Simulation summary

- Al4Ga2NP2As3 in Cm: GGA-PBE (remark: doubtful: it includes the strain energy of another functional's geometry) alloy formation enthalpy from the Cm parent compounds Ga6NP2As3 and Al6NP2As3 4.727 meV per atom